Calculated properties

compound & symmetry & functional & bulk modulus [GPa] \\
\hline
tetragonal Al$_{3}$CuP$_{2}$Se$_{2}$ & P-4m2 & r²SCAN & 82 \\
Ag2InGaTe4 & I-4 & r²SCAN & 44 \\
monoclinic Fe$_{3}$Ga$_{3}$Mn$_{2}$ & Cm & r²SCAN & 119 \\